Calculated properties

[rev-vdW-DF2] reaction Ti(N(CH3)2)2Cl2* + Si* → Ti(N(CH3)2)2Cl* + SiCl* on Si/Ti-terminated C54-TiSi2(131) (axes a < b < c) (remark: the saddle has no imaginary mode on a rigid slab; the barrier may be too low, as DFT didn't follow the whole path): breaking Ti-Cl bond distance at the TS = 4.70 Å, transition-state Cl–Si distance for the bond being formed = 2.29 Å, Q_ads^TS (Bader, net) = -0.63 e, zero-point vibrational energy correction to the forward reaction barrier = -0.05 eV
[rev-vdW-DF2] the reaction Al(CH3)2* + Ti(CH3)Cl3* → Al(CH3)2Cl* + Ti(CH3)Cl2* on Al-terminated Al3Ti(110) (remark: further bonds break past the saddle): breaking Ti-Cl bond distance at the TS = 3.35 Å, transition-state Al–Cl distance for the bond being formed = 2.38 Å, TS imaginary mode frequency with a frozen slab (absolute value) = 34 cm⁻¹, Q_ads^TS (Bader, net) = -2.06 e, zero-point vibrational energy correction to the forward reaction barrier = 0.00 eV